## Co2CuGe2 [#51], (011) slab
r²SCAN results
work function: 4.76 eV

## LiNbO2 [#194], temperature: 300, mass of: Nb, mass: 7.0
Boltzmann equation in r2SCAN, with Nb's mass set to 7 results
κl,avg (300 K, BTE, r2SCAN, mass of one element modified): 18.56 W/(m·K)
largest eigenvalue of κ_lat (r2SCAN, phonon BTE, T = 300 K, one element's mass altered): 24.32 W/(m·K)
κ_lat along the lowest-conductivity axis (T = 300 K, BTE, r²SCAN, mass of one atomic species changed): 7.04 W/(m·K)
ratio of κph along the most conductive direction to that along the least conductive at 300 K with one element assigned a different mass (Boltzmann transport, r²SCAN meta-GGA): 3.46
mean phonon thermal conductivity of the isotopically pure crystal at 300 K from the Boltzmann transport equation in r2SCAN, with the mass of one element altered: 19.64 W/(m·K)
average phonon linewidth-to-frequency ratio at 300 K from the r2SCAN Boltzmann transport equation with the mass of one element modified: 1.48 %

## TiFe14Al [#65]
r²SCAN results
net magnetization: 2.12 Bohr magnetons per atom

## SnTe [#62]
HSE06 with spin-orbit coupling results
minimum direct gap minus fundamental gap from HSE06 with spin-orbit coupling: 0.43 eV
decrease in the HSE06 bandgap on including SOC: 0.10 eV